DFT results

Calculations on the reaction Mo(NMe2)4 → Mo(NMe2)3* + NMe2* (Mo(NMe2)4 = tetrakis(dimethylamido)molybdenum) on bare Cu(111) (0.88 nm² cell) with r2SCAN+rVV10 (remark: crowded by its periodic images; the saddle may be that of another motion) yield a Bader atomic charge of the Cu atom taking part in the reaction, at the transition state of 0.23 e, a Bader atomic charge of the Mo atom taking part in the reaction, at the transition state of 1.64 e and a Bader atomic charge of the N atom taking part in the reaction, at the transition state of -1.10 e. Calculations on W-site Ru in amorphous WSi2 (mean over sites) with r2SCAN (remark: not checked against measurements; a learned potential made the glass) yield a substitution energy relative to bulk Ru and bulk W of -0.85 eV.